First-principles data

When the aqueous equilibrium [Fe(C6H4O2)(H2O)4] ⇌ [Fe(C6H4O2)(OH)(H2O)2]⁻ + H2O + H⁺ (ligand, in any protonation state: catecholate) is calculated with ωB97M-V/C-PCM//B3LYP-D4 with no outer waters and a literature proton hydration energy (remark: the same calculation in ωB97M-V/SMD missed its lab check), the −log K_a at 25 °C is 10.6.
When diffusion of the pair of substitutional P and a vacancy on Al sites along the Σ3 (112)[1-10] symmetric tilt grain boundary in L12 Al3Sc is calculated with r2SCAN (remark: not checked against measurements), the E_m along [11̄0] is 1.45 eV, the E_m along [111̄] is 1.75 eV, the lowest activation energy for migration along the boundary minus that in the bulk is 0.16 eV and the migration barrier in the easiest direction minus the bulk's, plus the segregation energy is -1.39 eV.
We ran HSE06 on Sn on Si's site next to interstitial Cu in α-quartz SiO2 (P3221) (charge 0, spin 1/2, about C1 symmetry, nucleus: O with 1 Si at 1.61 Å, 1 Cu at 2.05 Å and 1 Sn at 2.11 Å, 2.11 Å from the atom with the most spin) (remark: this charge is never the stable one) and found that its ¹⁷O isotropic hyperfine coupling constant is -135 MHz, its electron–nuclear dipolar coupling constant T for ¹⁷O (A∥ = A_iso + 2T) is -25.1 MHz, its ¹⁷O C_Q is -2.85 MHz, its asymmetry parameter of the electric-field-gradient (EFG) tensor is 0.85, its Voronoi atomic spin population ρ is 0.157 electrons and its integrated s spin density inside the atomic PAW sphere is 0.015 electrons.
We ran r²SCAN ΔSCF on r²SCAN+rVV10 geometries on a Cl atom (bonded to Si, and to Si of the surface) of intact adsorbed Si2Cl6 on clean Si₀.₅Ge₀.₅(100)-p(2×2) with buckled dimers (surface concentration Γ = 0.82 nm⁻²) (remark: its lab check passed, but had no case like this; one random arrangement of the alloy; at best metastable, as a reacted form is lower) and found that its Cl 2p3/2 BE (vs. E_vac of the adsorbate-free surface, one-point calibration to experiment) is 204.72 eV.
We ran r²SCAN+rVV10 with HSE06 band edges on Sn_Ge in Ge₄SeS₃ (#2) (ordered alloy phase, Wyckoff 2i, CN = 3 (S), d_avg = 2.44 Å, growth giving the lowest defect E_f, element-referenced chemical potentials Sn: -0.47 eV, Ge: 0 eV) (remark: not checked against measurements) and found that its defect formation energy of the 0 charge state for E_F at the valence band edge is -0.01 eV and its formation energy (E_F = E_g/2) is -0.01 eV.
We ran r²SCAN+rVV10 on the short-circuited CoSi₂/o-Hf₀.₅Zr₀.₅O₂/CoSi₂ heterostructure (polar Pca2_1 phase, Si-terminated electrodes, all layers (001)-oriented) (8 cation planes thick, ordered alloy, fluorite-type CoSi2 strained to fit the film, abrupt single-domain model, polarization counted from cubic fluorite, with 1/2 O removed and 1/2 F added for each outermost cation at its top interface) (remark: not checked against measurements; the electrode is strained by up to 5.1%; such voltages were far off in lab checks, mostly with the wrong sign) and found that its built-in potential V_bi (n-type Schottky barrier at the top electrode minus that at the bottom, at D = 0) is -0.04 V.
When gaseous GeMe3(dmp) (name: (3-dimethylaminopropyl)trimethylgermane) is calculated with ωB97M-V//ωB97X-D3(BJ) (remark: not checked against measurements), the vertical ionization energy is 8.21 eV and the adiabatic ionization energy (rearranged cation) is 7.24 eV.
When the reaction H2O* + Cl* → HCl* + OH* on Mo(110) precovered with 8.9 Cl per nm² (1.12 nm² cell) is calculated with rev-vdW-DF2 (remark: not checked against measurements; the layer rearranges into a higher form than its reference, and a lower one may exist), the reaction energy with each species adsorbed separately is -0.08 eV.
We ran rev-vdW-DF2 on a parallel bilayer of MgBr2 on GaSe in AbbA CaB stacking (sites lettered from the bottom, anions in capitals, strained to a common lattice) (remark: not checked against measurements) and found that its Δφ (electrostatic potential in vacuum, above minus below) is 125.7 mV, its interlayer shear phonon frequency with the layers treated as rigid is 13.6 1/cm and its interlayer breathing mode frequency in the rigid-layer approximation is 27.5 1/cm.
When an O atom (neighbours Ga at 1.88 Å (which has 4 O), Zn at 1.95 Å (3 O), In at 2.16 Å (5 O); 2.08 Å from the defect) at an O vacancy holding one H (charge -1; as H on metal; the missing O was bonded to 1 In, 1 Ga and 1 Zn; nearest metals Ga at 1.7 Å, In at 2.0 Å, Zn at 2.2 Å, Ga at 3.2 Å and Ga at 3.7 Å) in amorphous phase of In-Ga-Zn-O with 1:4:1 cation stoichiometry is calculated with r2SCAN (remark: not checked against measurements; a learned potential made the glass; metals trap two of the electrons, and in HSE06 such forms are almost never as stable as charge +1; without the cell's charged background, about 0.2 eV higher per unit of positive charge; with the core hole its sign may differ), the O 1s BE shift (initial state only) vs. mean O BE of the defect-free film is -0.31 eV and the initial-state O 1s core-level binding energy shift relative to the same atom in the defect-free structure is -0.88 eV.
We ran r2SCAN on the C_O-Mg_Hf complex in polar orthorhombic HfO₂ (#29) (charge +4, at a 4-fold site of O, C1 symmetry, atom: the defect's Mg, with 4 O, 1 C and 1 Hf as neighbours) and found that its largest eigenvalue of the on-site force-constant matrix (all other atoms held fixed) is 23.1 eV/Å², its self-force constant along the middle principal axis with the rest of the lattice frozen is 16.0 eV/Å² and its self-force constant along the softest principal axis with the rest of the lattice frozen is 3.21 eV/Å².
We ran harmonic transition-state theory on optB88-vdW//rev-vdW-DF2 on the reaction Ti(CH3)2(NH3)Cp2* → Ti(CH3)2Cp2* + NH3* on N/Ti-terminated TiN(100) (remark: the same calculation in rev-vdW-DF2 missed its lab check on barriers) and found that its log10 of the rate constant of the forward reaction in s⁻¹ at 200 °C is 5.8, its log10 of the rate constant of the forward reaction in s⁻¹ at 300 °C is 7.0, its log10 of the rate constant of the forward reaction in s⁻¹ at 400 °C is 7.9 and its log10 of the reverse rate constant in s⁻¹ at 300 °C, per site at unit coverages is 0.5.
When one N atom on free-standing monolayer h-BN with a 21.8° tilt boundary of pentagons and heptagons, with B-B bonds (the relaxed defect's two sides differ, and one is called the upper) is calculated with HSE06-D3(BJ) on r²SCAN+rVV10 geometries (remark: r2SCAN+rVV10 missed the one such barrier measured; bonds of the sheet break open; changing places with one of the sheet's atoms may be far easier; partly strain, at r2SCAN+rVV10's lattice constant), the energy at the translocation transition state referenced to the gas-phase atom is -1.45 eV, the relative energy at the transition state for passing through the sheet (reference ½ N₂) is 3.42 eV and the ΔE_TS (permeation, pristine-sheet adatom reference) is -1.25 eV.
When antipolar orthorhombic (Pbca) ZrO2 with N on 1.56% of the anion sites and H on 1.56% of the anion sites (stress-free, Zr32O62NH cell) is calculated with r2SCAN (remark: not checked against measurements), the energy referenced to the polar Pca21 structure is -9.1 meV per formula unit.
When a vacant As site close to the coherent, pseudomorphic In₀.₅Ga₀.₅P/GaAs(001) interface (4.9 Å deep in GaAs, measured from interface 1, 4-fold coordinated by Ga) is calculated with TASK (remark: one site in one model; a metastable level in HSE06; the defect moves or rebonds away from this site; not converged with the cell's size; the same calculation in HSE06 missed its lab check), the thermodynamic charge-state transition energy (-1/-2) from the valence band top of GaAs is 1.01 eV and the thermodynamic charge-state transition energy (-2/-3) from the valence band top of GaAs is 0.58 eV.
We ran ωB97X-D3(BJ) on the pre-reactive complex for gas-phase ligand exchange between MoH(O)₂Br and BH₃ to form MoH₂(O)₂ and BH₂Br (multiplicity: singlet) and found that its scissile Mo–Br bond distance is 2.39 angstrom, its Mayer bond order for the molybdenum–bromine bond that undergoes cleavage in the reaction is 1.06, its scissile B–H bond distance is 1.53 angstrom, its Mayer bond order for the boron–hydrogen bond that undergoes cleavage in the reaction is 0.27, its molybdenum–hydrogen distance for the bond that the reaction forms is 1.74 angstrom and its bond order (Mayer) of the Mo–H bond formed on going from reactants to products is 0.66.
When the elementary step Si₂H₆* → SiH₃SiH₂* + H* on CoSi₂(111) (Si termination) with CO pre-adsorbed at 3.6 per nm² (supercell area of 1.12 nm²) is calculated with harmonic transition-state theory on optB88-vdW//rev-vdW-DF2 (remark: the same calculation in rev-vdW-DF2 missed its lab check on clean surfaces' barriers; an adsorbed state may be short-lived), the log10 of the reverse rate constant in s⁻¹ at 300 °C, per site at unit coverages is 3.8.
We ran LAK on r²SCAN geometries on a Ga atom (neighbours O at 1.82, 1.86, 1.88 and 1.89 Å; nearest metal Ga at 3.04 Å; 2.93 Å from the defect) at an O vacancy with one H 3.7 Å away (charge 0; as H on metal; the missing O was bonded to 3 Ga; the metals nearest to the vacant site are Ga at 1.7 Å, In at 2.2 Å, In at 2.3 Å, In at 3.0 Å and Ga at 3.4 Å) in amorphous In-Ga oxide (In:Ga = 1:2) (remark: a learned potential made the glass; this form is never the stable one in HSE06) and found that its local s spin magnetization inside the PAW sphere is 0.005 electrons, its p component of the local spin magnetization in the PAW sphere is 0.005 electrons and its on-site d spin population (PAW sphere) is 0.001 electrons.
We ran HSE06 on r²SCAN geometries on an O atom (bonded to 3 Ga; 2.00 Å from the defect) at an O vacancy (charge +2; the missing O was bonded to 3 Ga; nearest metals Ga at 1.7 Å, Ga at 2.4 Å, Ga at 2.7 Å, Ga at 2.9 Å and Ga at 3.2 Å) in amorphous oxide of Ga and Zn in the atomic ratio 5:1 (remark: such values missed their lab check; a learned potential made the glass; the sign means little, as η is near 1) and found that its oxygen-17 quadrupolar coupling C_Q is -5.09 MHz.
When Ti diffusion along the coincidence interface of Ru(0001) with O-terminated α-quartz SiO2(0001) (near-coincidence 13:4 cell, rotated through 13.9°, SiO₂ layer under -0.9% and -0.9% in-plane strain) is calculated with PBEsol (remark: the same calculation in r2SCAN missed its lab check; an idealized interface), the energy of Ti in the substitutional position above its ground-state configuration there is 0.61 eV.
We ran rev-vdW-DF2//r²SCAN+rVV10 on the reaction O-H* + Sn(NMe2)4 → O-Sn(NMe2)3* + HNMe2 (first ligand exchange) on hydroxylated monoclinic ZrO₂(1̄11) surface bearing 4.5 bridging OH per nm² (cell area 1.33 nm²) (remark: r2SCAN+rVV10 missed its lab check on barriers) and found that its E_a (from the adsorbed state) is 0.02 eV, its TS energy relative to isolated reactants is -1.84 eV and its E_a,rev (from adsorbed products) is 0.18 eV.
When Si on Hf's site near the interface of orthorhombic Hf0.5Zr0.5O2(100) on amorphous SiO2 (6.3 Å into the orthorhombic Hf0.5Zr0.5O2 from interface 1, at a site bonded to 7 O, Fermi level at the VBM of orthorhombic Hf0.5Zr0.5O2, against Si and hcp Hf) is calculated with HISS (remark: one site in one model; a hybrid's energy for a metal is a doubtful reference; not checked against measurements), the E^f (q = +2) is 1.34 eV, the E^f (q = +1) is 3.22 eV, the E^f (q = 0) is 4.70 eV, the E^f (q = -1) is 10.53 eV and the E^f (q = -2) is 16.30 eV.
We ran ωB97M-V//ωB97X-D3(BJ) on the gas-phase dissociation W(CO)5(NMe3)⁻ → W(CO)5⁻ + NMe3 (remark: not checked against measurements) and found that its dissociation energy D_0 is 0.13 eV.
When interstitial Si near the interface of SiO2 on Si(001) (model 3) (5.4 Å into the Si from interface 1, bonded to 4 Si at charge +2, bonded to 4 Si at charge -1) is calculated with HSE06 (remark: one site in one model; the defect moves or rebonds away from this site; its depth differs with its charge; this method missed its lab check; includes rebonding), the ΔQ (+2/0) is 22.3 amu^½ Å.